According to r2SCAN+rVV10, a surface O atom (bonded to 2 Ti, and to Si of the adsorbate; 0.1 Å above the adsorbate-free surface's top heavy atom) beside reacted SiMe3Cl (split into C3H9Si (on O) and Cl (on Ti)) on clean rutile TiO$_{2}$(110) surface (coverage 0.87 per nm²) (remark: other products may be lower) has a d(O–Ti) of 2.02 angstrom and an O–Si(ads) bond length of 1.70 angstrom.
At the PBEsol at r2SCAN's lattice level, the Ti$_{In}$–O$_{i}$ complex in cubic indium oxide (charge -1, C1 symmetry) shows an O–Ti bond length at the defect of 1.794 angstrom.